First-principles data

We ran DFT-PBEsol on the (100) face of tungsten ruthenium oxide (WRuO<sub>4</sub>) [P-42<sub>1</sub>m] (t<sub>film</sub> = 9.5 Å) and found that its surface energy γ is 1.5 J/m^2.
When indium gallium aluminum phosphide (InGa<sub>2</sub>AlP<sub>4</sub>) [Aem2] is calculated with DFT-PBE, the formation energy is -0.4 eV per atom.